Calculations on indium-tellurium-selenium glass (17 at.% In, 75 at.% Te and 8 at.% Se) with r2SCAN+rVV10 (remark: a learned potential made the glass; its conductivities tend to be high) yield a κ_min (Cahill-Pohl, 300 K) of 0.24 W/m-K, a high-temperature minimum thermal conductivity (Cahill model) of 0.24 W/m-K, a longitudinal wave velocity of 2.24 km/s and a transverse acoustic velocity of 1.22 km/s.
Calculations on Si30.4Ca7.2Al4.6O23.7N34.1 glass with r2SCAN+rVV10 (remark: a learned potential made the glass) yield a κ_min (Cahill-Pohl, 300 K) of 1.4 W/m-K, a high-temperature minimum thermal conductivity (Cahill model) of 1.9 W/m-K, a longitudinal wave velocity of 8.18 km/s and a transverse acoustic velocity of 4.64 km/s.
Calculations on amorphous Si88P12 oxide with r2SCAN+rVV10 (remark: a learned potential made the glass) yield a κ_min (Cahill-Pohl, 300 K) of 1.0 W/m-K, a high-temperature minimum thermal conductivity (Cahill model) of 1.2 W/m-K, a longitudinal wave velocity of 5.72 km/s and a transverse acoustic velocity of 3.52 km/s.
Calculations on SiCN:H glass (64 at.% Si, 10 at.% C, 18 at.% N and 8 at.% H, ρ = 2.535 g/cm³) with r2SCAN+rVV10 (remark: a learned potential made the glass) yield a κ_min (Cahill-Pohl, 300 K) of 1.3 W/m-K, a high-temperature minimum thermal conductivity (Cahill model) of 1.7 W/m-K, a longitudinal wave velocity of 8.50 km/s and a transverse acoustic velocity of 5.00 km/s.
With r2SCAN+rVV10, we obtain for indium-selenium glass (19 at.% In and 81 at.% Se) (remark: a learned potential made the glass; its conductivities tend to be high) a κ_min (Cahill-Pohl, 300 K) of 0.29 W/m-K, a high-temperature minimum thermal conductivity (Cahill model) of 0.29 W/m-K, a longitudinal wave velocity of 2.38 km/s and a transverse acoustic velocity of 1.31 km/s.
Calculations on Al19.4Hf17.2O63.4 glass with r2SCAN+rVV10 (remark: a learned potential made the glass) yield a κ_min (Cahill-Pohl, 300 K) of 1.1 W/m-K, a high-temperature minimum thermal conductivity (Cahill model) of 1.3 W/m-K, a longitudinal wave velocity of 5.61 km/s and a transverse acoustic velocity of 2.92 km/s.
Calculations on germanium-antimony-sulfur glass (18 at.% Ge, 24 at.% Sb and 58 at.% S) with r2SCAN+rVV10 (remark: a learned potential made the glass; its conductivities tend to be high) yield a κ_min (Cahill-Pohl, 300 K) of 0.33 W/m-K, a high-temperature minimum thermal conductivity (Cahill model) of 0.34 W/m-K, a longitudinal wave velocity of 2.63 km/s and a transverse acoustic velocity of 1.44 km/s.
Calculations on Si25Ca16Al2.2O31.8N25 glass with r2SCAN+rVV10 (remark: a learned potential made the glass) yield a κ_min (Cahill-Pohl, 300 K) of 1.2 W/m-K, a high-temperature minimum thermal conductivity (Cahill model) of 1.5 W/m-K, a longitudinal wave velocity of 6.93 km/s and a transverse acoustic velocity of 3.86 km/s.
Calculations on Ge24.5Nb5.9Bi2.3O67.3 glass with r2SCAN+rVV10 (remark: a learned potential made the glass; the cells have voids) yield a κ_min (Cahill-Pohl, 300 K) of 0.64 W/m-K, a high-temperature minimum thermal conductivity (Cahill model) of 0.67 W/m-K, a longitudinal wave velocity of 3.61 km/s and a transverse acoustic velocity of 2.06 km/s.
With r2SCAN+rVV10, we obtain for gallium-tellurium-selenium glass (17 at.% Ga, 28 at.% Te and 55 at.% Se) (remark: a learned potential made the glass; its conductivities tend to be high) a κ_min (Cahill-Pohl, 300 K) of 0.27 W/m-K, a high-temperature minimum thermal conductivity (Cahill model) of 0.27 W/m-K, a longitudinal wave velocity of 2.30 km/s and a transverse acoustic velocity of 1.23 km/s.
Calculations on Si21.2La10Zr7.3O39.9N21.5 glass with r2SCAN+rVV10 (remark: a learned potential made the glass) yield a κ_min (Cahill-Pohl, 300 K) of 1.0 W/m-K, a high-temperature minimum thermal conductivity (Cahill model) of 1.1 W/m-K, a longitudinal wave velocity of 5.77 km/s and a transverse acoustic velocity of 3.02 km/s.
Calculations on germanium-selenium-sulfur glass (28 at.% Ge, 53 at.% Se and 19 at.% S) with r2SCAN+rVV10 (remark: a learned potential made the glass; its conductivities tend to be high) yield a κ_min (Cahill-Pohl, 300 K) of 0.26 W/m-K, a high-temperature minimum thermal conductivity (Cahill model) of 0.26 W/m-K, a longitudinal wave velocity of 2.17 km/s and a transverse acoustic velocity of 1.18 km/s.
Calculations on amorphous silicon strontium oxynitride (Si0.7Sr0.3O0.42N0.853) with r2SCAN+rVV10 (remark: a learned potential made the glass) yield a κ_min (Cahill-Pohl, 300 K) of 1.1 W/m-K, a high-temperature minimum thermal conductivity (Cahill model) of 1.3 W/m-K, a longitudinal wave velocity of 6.33 km/s and a transverse acoustic velocity of 3.55 km/s.
Calculations on arsenic-antimony-tellurium-selenium glass (22 at.% As, 22 at.% Sb, 32 at.% Te and 24 at.% Se) with r2SCAN+rVV10 (remark: a learned potential made the glass; its conductivities tend to be high) yield a κ_min (Cahill-Pohl, 300 K) of 0.26 W/m-K, a high-temperature minimum thermal conductivity (Cahill model) of 0.26 W/m-K, a longitudinal wave velocity of 2.25 km/s and a transverse acoustic velocity of 1.21 km/s.
Calculations on germanium-selenium-sulfur glass (48 at.% Ge, 32 at.% Se and 20 at.% S) with r2SCAN+rVV10 (remark: a learned potential made the glass; its conductivities tend to be high) yield a κ_min (Cahill-Pohl, 300 K) of 0.39 W/m-K, a high-temperature minimum thermal conductivity (Cahill model) of 0.40 W/m-K, a longitudinal wave velocity of 2.94 km/s and a transverse acoustic velocity of 1.64 km/s.
With r2SCAN+rVV10, we obtain for antimony-selenium glass (9 at.% Sb and 91 at.% Se) (remark: a learned potential made the glass; its conductivities tend to be high) a κ_min (Cahill-Pohl, 300 K) of 0.23 W/m-K, a high-temperature minimum thermal conductivity (Cahill model) of 0.23 W/m-K, a longitudinal wave velocity of 2.01 km/s and a transverse acoustic velocity of 1.07 km/s.
Calculations on amorphous Ge13Se53S26Te8 with r2SCAN+rVV10 (remark: a learned potential made the glass; its conductivities tend to be high) yield a κ_min (Cahill-Pohl, 300 K) of 0.24 W/m-K, a high-temperature minimum thermal conductivity (Cahill model) of 0.24 W/m-K, a longitudinal wave velocity of 2.04 km/s and a transverse acoustic velocity of 1.08 km/s.
Calculations on germanium-antimony-tellurium glass (20 at.% Ge, 13 at.% Sb and 67 at.% Te) with r2SCAN+rVV10 (remark: a learned potential made the glass; its conductivities tend to be high) yield a κ_min (Cahill-Pohl, 300 K) of 0.25 W/m-K, a high-temperature minimum thermal conductivity (Cahill model) of 0.26 W/m-K, a longitudinal wave velocity of 2.33 km/s and a transverse acoustic velocity of 1.26 km/s.
Calculations on tin-antimony-tellurium glass (9 at.% Sn, 23 at.% Sb and 68 at.% Te) with r2SCAN+rVV10 (remark: a learned potential made the glass; its conductivities tend to be high) yield a κ_min (Cahill-Pohl, 300 K) of 0.23 W/m-K, a high-temperature minimum thermal conductivity (Cahill model) of 0.24 W/m-K, a longitudinal wave velocity of 2.24 km/s and a transverse acoustic velocity of 1.16 km/s.
With r2SCAN+rVV10, we obtain for antimony-tellurium glass (17 at.% Sb and 83 at.% Te) (remark: a learned potential made the glass; its conductivities tend to be high) a κ_min (Cahill-Pohl, 300 K) of 0.23 W/m-K, a high-temperature minimum thermal conductivity (Cahill model) of 0.23 W/m-K, a longitudinal wave velocity of 2.18 km/s and a transverse acoustic velocity of 1.16 km/s.
Calculations on SiN0.754 glass (ρ = 2.510 g/cm³) with r2SCAN+rVV10 (remark: a learned potential made the glass) yield a κ_min (Cahill-Pohl, 300 K) of 1.3 W/m-K, a high-temperature minimum thermal conductivity (Cahill model) of 1.8 W/m-K, a longitudinal wave velocity of 8.67 km/s and a transverse acoustic velocity of 5.22 km/s.
With r2SCAN+rVV10, we obtain for Al31.2Si7.3O61.5 glass (remark: a learned potential made the glass) a κ_min (Cahill-Pohl, 300 K) of 1.4 W/m-K, a high-temperature minimum thermal conductivity (Cahill model) of 1.8 W/m-K, a longitudinal wave velocity of 7.59 km/s and a transverse acoustic velocity of 4.23 km/s.
With r2SCAN+rVV10, we obtain for Hf19.5La7.7Ta6.4O66.4 glass (remark: a learned potential made the glass) a κ_min (Cahill-Pohl, 300 K) of 0.81 W/m-K, a high-temperature minimum thermal conductivity (Cahill model) of 0.88 W/m-K, a longitudinal wave velocity of 4.37 km/s and a transverse acoustic velocity of 2.27 km/s.
Calculations on SiN:H glass (55 at.% Si, 8 at.% N and 37 at.% H, ρ = 1.890 g/cm³) with r2SCAN+rVV10 (remark: a learned potential made the glass) yield a κ_min (Cahill-Pohl, 300 K) of 1.0 W/m-K, a high-temperature minimum thermal conductivity (Cahill model) of 1.2 W/m-K, a longitudinal wave velocity of 6.15 km/s and a transverse acoustic velocity of 3.53 km/s.
With r2SCAN+rVV10, we obtain for amorphous Si25Sb10As7Se58 (remark: a learned potential made the glass; its conductivities tend to be high) a κ_min (Cahill-Pohl, 300 K) of 0.26 W/m-K, a high-temperature minimum thermal conductivity (Cahill model) of 0.27 W/m-K, a longitudinal wave velocity of 2.25 km/s and a transverse acoustic velocity of 1.22 km/s.
Calculations on amorphous Nb61Zr39 oxide with r2SCAN+rVV10 (remark: a learned potential made the glass) yield a κ_min (Cahill-Pohl, 300 K) of 0.92 W/m-K, a high-temperature minimum thermal conductivity (Cahill model) of 1.0 W/m-K, a longitudinal wave velocity of 4.97 km/s and a transverse acoustic velocity of 2.73 km/s.
With r2SCAN+rVV10, we obtain for amorphous Hf55Zr45 oxide (remark: a learned potential made the glass) a κ_min (Cahill-Pohl, 300 K) of 0.97 W/m-K, a high-temperature minimum thermal conductivity (Cahill model) of 1.1 W/m-K, a longitudinal wave velocity of 5.19 km/s and a transverse acoustic velocity of 2.71 km/s.
With r2SCAN+rVV10, we obtain for germanium-arsenic-antimony-sulfur glass (21 at.% Ge, 14 at.% As, 27 at.% Sb and 38 at.% S) (remark: a learned potential made the glass; its conductivities tend to be high) a κ_min (Cahill-Pohl, 300 K) of 0.37 W/m-K, a high-temperature minimum thermal conductivity (Cahill model) of 0.38 W/m-K, a longitudinal wave velocity of 2.85 km/s and a transverse acoustic velocity of 1.62 km/s.
With r2SCAN+rVV10, we obtain for germanium-arsenic-selenium glass (25 at.% Ge, 31 at.% As and 44 at.% Se) (remark: a learned potential made the glass; its conductivities tend to be high) a κ_min (Cahill-Pohl, 300 K) of 0.31 W/m-K, a high-temperature minimum thermal conductivity (Cahill model) of 0.31 W/m-K, a longitudinal wave velocity of 2.51 km/s and a transverse acoustic velocity of 1.36 km/s.
With r2SCAN+rVV10, we obtain for In19.8Sn16.8O63.4 glass (remark: a learned potential made the glass) a κ_min (Cahill-Pohl, 300 K) of 0.91 W/m-K, a high-temperature minimum thermal conductivity (Cahill model) of 1.0 W/m-K, a longitudinal wave velocity of 5.05 km/s and a transverse acoustic velocity of 2.53 km/s.
With r2SCAN+rVV10, we obtain for In22.3Ga6.9Zn6.9Si4.5O59.5 glass (remark: a learned potential made the glass) a κ_min (Cahill-Pohl, 300 K) of 0.93 W/m-K, a high-temperature minimum thermal conductivity (Cahill model) of 1.0 W/m-K, a longitudinal wave velocity of 5.11 km/s and a transverse acoustic velocity of 2.54 km/s.
Calculations on amorphous As50P9Sb9S32 with r2SCAN+rVV10 (remark: a learned potential made the glass; its conductivities tend to be high) yield a κ_min (Cahill-Pohl, 300 K) of 0.35 W/m-K, a high-temperature minimum thermal conductivity (Cahill model) of 0.36 W/m-K, a longitudinal wave velocity of 2.72 km/s and a transverse acoustic velocity of 1.48 km/s.